Simulation summary

OH on O-precovered Rh(211) (7.5 O/nm²), simulation cell of 1.07 nm² in the surface plane by rev-vdW-DF2 => minimum adsorbate–surface O–Rh distance 2.04 Å, internal O-H bond length of the adsorbate 0.98 Å